We ran r2SCAN on an O atom (bonded to 1 In, 1 Ga and 1 Zn; 3.92 Å from the defect) at interstitial H (charge +1; as a hydroxyl; nearest metals Zn at 2.5 Å, In at 2.6 Å, Zn at 2.6 Å, In at 2.8 Å and In at 3.0 Å) in amorphous InGaZnO4 of low density (4.75 g/cm³) (remark: not checked against measurements; a learned potential made the glass; without the cell's charged background, about 0.2 eV higher per unit of positive charge; with the core hole its sign may differ) and found that its initial-state oxygen 1s core-electron binding energy minus its mean value in the film without defects is 0.42 eV and its initial-state O 1s core-level binding energy shift relative to the same atom in the defect-free structure is 0.21 eV.

We ran ωB97M-V//r2SCAN+rVV10 on the reaction nPrCOOH → C4H7O2* + H* (by O-H scission, opening one of the surface's Si-O bonds; nPrCOOH = butanoic acid) on SiOCH, modeled as methylated amorphous SiO2 with 2.8 Si-CH3 and 1.4 OH per nm² (supercell area of 1.45 nm²) (remark: r2SCAN+rVV10 missed its lab check on barriers; one patch of a glass that a learned potential made; the slab may have a lower form) and found that its activation barrier relative to the adsorbed state is 1.74 eV and its ETS relative to the separated reactants is 0.76 eV.

When H diffusion into the Ir(111) surface (the most weakly bound atom of an adsorbed layer of 10.3 H atoms/nm² (6 per cell), with the others left on the surface, from its most stable site on the surface to that up to 2.15 Å deep, no tunneling) is calculated with rev-vdW-DF2 + harmonic transition-state theory (remark: not checked against measurements; a lower route may have been missed; the saddle leads to a state with another adatom moved), the base-10 logarithm of the rate constant in s⁻¹ at 200 °C is -2.4, the base-10 logarithm of the rate constant in s⁻¹ at 300 °C is 0.2 and the base-10 logarithm of the rate constant in s⁻¹ at 400 °C is 2.1.

We ran harmonic transition-state theory on optB88-vdW//rev-vdW-DF2 on *Al(CH3O)Cl2 → *Al(CH3O)Cl + *Cl on Al3Ta(110) (Al-terminated) (remark: the same calculation in rev-vdW-DF2 missed its lab check on barriers) and found that its log10 k_fwd (s⁻¹) at 200 °C is 7.1, its log10 k_fwd (s⁻¹) at 300 °C is 8.1, its log10 k_fwd (s⁻¹) at 400 °C is 8.9, its log10(k_rev/s⁻¹) at 300 °C, per site at unit coverages is 13.0 and its log10 of the reactive sticking probability at 300 °C is 0.0.

When an O vacancy near the o-Hf0.5Zr0.5O2(100)/a-SiO2 interface (d = 1.8 Å from interface 1 into the orthorhombic Hf0.5Zr0.5O2 layer, nearest neighbours 2 Hf, 1 Zr) is calculated with HISS (remark: one site in one model; the same calculation in HSE06 missed its lab check), the trap level Et(0/-2) referenced to EV of orthorhombic Hf0.5Zr0.5O2 is 5.91 eV.

When O on the N site in sinoite (N2OSi2) (global-minimum configuration found for each charge state) is calculated with r2SCAN (remark: not checked against measurements), the transition level ε(+/-) measured from the VBM is 3.88 eV, the ∂(ε(+1/-1) − E_VBM)/∂P is 24 meV/GPa and the ∂(E_CBM − ε(+1/-1))/∂P is 42 meV/GPa.

When Ni on Si's site in 3C-SiC [F-43m] (net spin 0 μB at charge +2 and 1 μB at charge +1) is calculated with HSE06 (remark: such values missed their lab check), the reorganisation energy λ for q = +2, starting at the q = +1 equilibrium geometry is 0.24 eV, the Huang–Rhys factor in charge state +2, starting from the geometry of charge state +1 is 3.9, the accepting-mode phonon energy ħΩ for charge state +2, along the +2/+1 configuration coordinate is 51 meV, the reorganisation energy λ for q = +1, starting at the q = +2 equilibrium geometry is 0.26 eV, the Huang–Rhys factor in charge state +1, starting from the geometry of charge state +2 is 4.0 and the accepting-mode phonon energy ħΩ for charge state +1, along the +2/+1 configuration coordinate is 54 meV.

When the Zn interstitial in GeSi3 [P-4m2] (ordered compound, μi set to the pure elements) is calculated with r2SCAN with HSE06 band edges (remark: a lower state may be missing; not checked against measurements), the defect formation energy E^f for a mid-gap Fermi level is 2.38 eV and the most stable charge state with the Fermi level at midgap is 1 e.

When a Zn atom (bonded to 4 O; 3.96 Å from the defect) at interstitial H (charge +1; as a hydroxyl; nearest metals Zn at 2.3 Å, In at 2.3 Å, Zn at 2.4 Å, Ga at 2.7 Å and Zn at 3.0 Å) in a-InGaZnO (In:Ga:Zn = 2:1:3) is calculated with LAK on r2SCAN geometries (remark: such values missed their lab check; a learned potential made the glass), the ⁶⁷Zn quadrupole coupling constant (C_Q) is 15.8 MHz.

When Cs2AgAuCl6 [Fm-3m] (r2SCAN structure) is calculated with r2SCAN+SOC + Boltzmann transport with a constant mean free path (remark: the same calculation in r2SCAN missed its lab check; without dispersion, so weakly bound layers or chains may lie too far apart; the mean Hall coefficient's sign depends on the scattering that is assumed), the weak-field ordinary Hall coefficient at 295 K is -4.90 ×10⁻¹⁰ m³/C.

When an O atom (bonded to 1 In and 3 Zn at 1.91 to 2.34 Å) in a-InZnO (In:Zn = 1:1) (pristine, quenched model 1) is calculated with r2SCAN with semicore states (remark: such values missed their lab check; a learned potential made the glass), the oxygen-17 quadrupolar coupling C_Q is 3.23 MHz.

When the isolated neutral Zn–Te diatomic system (most stable electronic state found, E = 0 for the dissociated atoms) is calculated with scalar-relativistic MP2 (remark: not checked against measurements), the E_int at R = 1.3 Å is 40.43 eV, the E_int at R = 1.4 Å is 25.58 eV, the E_int at R = 1.5 Å is 15.97 eV, the E_int at R = 1.6 Å is 9.664 eV, the E_int at R = 1.8 Å is 2.803 eV and the E_int at R = 2 Å is 0.000 eV.

We ran r2SCAN+rVV10 on an isolated Ni adatom on Cu(111) under 1.5% biaxial tensile strain and found that its shortest adatom–Cu bond length at the saddle point of the hop with the lowest activation energy is 2.29 angstrom, its vertical distance above the clean surface's outermost atom at the saddle of the minimum-barrier hop is 1.76 angstrom, its q_Bader at the saddle point of the easiest hop is 0.09 e and its magnitude of the adatom's Hirshfeld magnetic moment (spin only) at the easiest hop's transition state is 1.09 μ_B.

When the gas-phase dissociative electron attachment e⁻ + LaCp → La⁻ + Cp is calculated with PBE0-D3(BJ)//ωB97X-D3(BJ) (remark: not checked against measurements; a ground state's spin is unsure; an atom's spin-orbit lowering may be too small), the 0 K thermochemical limit for the reaction is 3.69 eV.

We ran rev-vdW-DF2 on CO* on Co/Si-terminated CoSi(100) (A = 1.17 nm²) (remark: a forced packing, past saturation) and found that its work function at a coverage of 13.7 per nm² is 5.84 eV, its average net Bader charge on each adsorbate at 13.7 nm^-2 is -0.34 e, its work function at a coverage of 15.4 per nm² is 5.91 eV and its average net Bader charge on each adsorbate at 15.4 nm^-2 is -0.34 e.

We ran HSE06 on the P interstitial in 2H-MoSe2 (remark: a lower state may be missing; this method missed its lab check) and found that its transition level ε(0/-) measured from the VBM is 0.37 eV and its transition level ε(0/-) measured down from the CBM is 1.05 eV.

We ran scalar-relativistic MP2 on the isolated neutral He–Cd diatomic system (most stable electronic state found, E = 0 for the dissociated atoms) (remark: not checked against measurements) and found that its E_int at R = 2.2 Å is 0.516 eV, its E_int at R = 2.4 Å is 0.295 eV, its E_int at R = 2.6 Å is 0.165 eV, its E_int at R = 2.8 Å is 0.088 eV, its E_int at R = 3 Å is 0.045 eV and its E_int at R = 3.25 Å is 0.017 eV.

When the gas-phase ion-pair formation e⁻ + RuO3F → RuO3⁺ + F⁻ + e⁻ is calculated with PBE0-D3(BJ)//ωB97X-D3(BJ) (remark: not checked against measurements; the double hybrid and the other functionals disagree), the 0 K thermochemical limit for the reaction is 10.73 eV.

When wurtzite-structure GaN containing 25 at.% magnesium and 25 at.% zirconium relative to total cations (zero external stress, random alloy modelled by one Ga24Mg12Zr12N48 SQS, no domain walls) is calculated with r2SCAN (remark: not checked against measurements), the stress-form piezoelectric constant (e33) is 2.55 C/m², the stress-form piezoelectric constant (e31) is -0.50 C/m², the stress-form piezoelectric constant (e15) is -0.24 C/m² and the piezoelectric stress constant e31,f of a clamped thin film is -2.13 C/m².

When gaseous WCl3 (name: tungsten trichloride) is calculated with PBE0-D3(BJ)//ωB97X-D3(BJ) (remark: the doublet is spin-contaminated, so the true gap may differ much), the ΔEel(quartet → doublet) is 0.58 eV.

We ran RPBE on r2SCAN geometries on interstitial Ni in amorphous Ni60Nb40 (geometry-optimized from the largest cavities, site average) (remark: not checked against measurements; a learned potential made the glass; other atoms move most in some hops) and found that its transition-state solution energy for the easiest hop, relative to bulk nickel is 1.31 eV.

We ran ωB97M-V//ωB97X-D3(BJ) on gaseous MoCl(PMe3)2⁺ (quintet, cation of: chlorobis(trimethylphosphine)molybdenum) and found that its electronic energy difference (triplet minus quintet) is 0.42 eV.

When gaseous Al(N(CH3)2)2(CH3O) is calculated with ωB97X-D3(BJ), the permanent dipole moment is 1.06 D.

When gaseous Mo(PhEt)(CO)2⁺ (doublet, cation of: dicarbonyl(ethylbenzene)molybdenum) is calculated with PBE0-D3(BJ)//ωB97X-D3(BJ), the E_elec(S = 3/2) − E_elec(S = 1/2) is 0.32 eV.

When the vapor-phase ligand metathesis of TiF4 with SiH2Cl2 giving TiClF3 and SiH2ClF is calculated with transition-state theory with Eckart tunneling on ωB97M-V//ωB97X-D3(BJ) (remark: not checked against measurements), the decadic logarithm of the reaction rate constant in cm³ per molecule per second at 100 °C in the high-pressure limit is -23.2, the decadic logarithm of the reaction rate constant in cm³ per molecule per second at 200 °C in the high-pressure limit is -21.3, the decadic logarithm of the reaction rate constant in cm³ per molecule per second at 300 °C in the high-pressure limit is -20.0 and the decadic logarithm of the reaction rate constant in cm³ per molecule per second at 400 °C in the high-pressure limit is -19.1.

We ran r2SCAN on r2SCAN+rVV10 geometries on an O atom (in C3H8AlO2; bonded to C and Al; accepting an H bond from O) of the adsorbed product of the step O-AlMe(OiPr)* + H2O → O-Al(OH)(OiPr)* + CH4 (earlier: AlMe2(OiPr) monomer binds at O-H and loses Me as CH4) on hydroxylated α-Al2O3 (0001) facet with bridge-bonded OH at a surface concentration of 15.3/nm² (at a coverage of 0.73/nm²) (remark: the product may have lower forms) and found that its initial-state Bader charge of O (no core hole) is -1.37 e, its Bader charge on core-ionised O, counting the hole's positive charge is -0.78 e and its Bader electron gain ΔN of the adsorbate in response to core ionization (overestimates the transferred charge) is 0.13.

We ran rev-vdW-DF2 with HSE06 band edges on the Ti interstitial in Si (μi = μi(pure element) for every species) (remark: a lower state may be missing; not checked against measurements) and found that its defect formation energy E^f for a mid-gap Fermi level is 1.28 eV and its most stable charge state with the Fermi level at midgap is 1 e.

We ran r2SCAN + T-matrix and Boltzmann transport on an Al-on-Si substitution in beta-N4Si3 [P63/m] (-1 charge state, 1 × 10²⁰ defects per cm³, excluding scattering by free carriers, isotropic average) (remark: this method missed its lab check on dopants that give free carriers; the defect's scattering is probably a little low; this method makes the pure crystal's conductivity far too high) and found that its lattice thermal conductivity at 300 K with defect scattering from force-constant changes only is 162 W m⁻¹ K⁻¹.

We ran harmonic transition-state theory on RPBE//rev-vdW-DF2 on the bond scission of adsorbed CH2C(O)CHC(CH)O that gives CH2C(O)CHC(C)O* and H* on molybdenum (111) and found that its log10 k_fwd (s⁻¹) at 200 °C is 8.3, its log10 k_fwd (s⁻¹) at 300 °C is 9.1, its log10 k_fwd (s⁻¹) at 400 °C is 9.7 and its log10(k_rev/s⁻¹) at 300 °C, per site at unit coverages is 3.4.

We ran r2SCAN ΔSCF on r2SCAN+rVV10 geometries on a Cl atom (in BCl2; bonded to B) of reacted BCl3 (split into BCl2 (on Al and N) and Cl (on Al)) on bare AlN (10-10) substrate (at a coverage of 1.08/nm²) (remark: not checked against measurements; other products may be lower) and found that its Cl 2p3/2 CLS vs. B-bonded Cl in gas-phase BCl3 is -0.61 eV, its Cl 2p3/2 BE shift, initial-state part (reference: Cl bonded to B in gas-phase BCl3) is 1.02 eV and its Cl 2p3/2 final-state shift (screening part only) vs. B-bonded Cl in BCl3(g) is -1.63 eV.

When Cl atom elimination upon electron attachment to isolated SnCl2(AsH3) yielding SnCl(AsH3)⁻ as fragments held weakly together is calculated with CCSD(T)//ωB97X-D3(BJ) (remark: not checked against measurements), the 0 K thermochemical limit for the reaction is 2.66 eV.

When an O atom (bonded to 2 In and 1 Zn; to 2 In and 2 Zn without the defect; 3.21 Å from the defect) at interstitial H (charge -1; as a hydroxyl; nearest metals In at 2.5 Å, Zn at 2.7 Å, In at 2.7 Å, In at 2.8 Å and Zn at 3.1 Å) in a-InGaZnO (In:Ga:Zn = 3:1:1) is calculated with r2SCAN (remark: not checked against measurements; a learned potential made the glass; it may ionize in a larger cell; metals trap two of the electrons, and in HSE06 such forms are almost never as stable as charge +1; without the cell's charged background, about 0.2 eV higher per unit of positive charge; with the core hole its sign may differ), the initial-state oxygen 1s core-electron binding energy minus its mean value in the film without defects is -0.59 eV and the initial-state O 1s core-level binding energy shift relative to the same atom in the defect-free structure is -0.90 eV.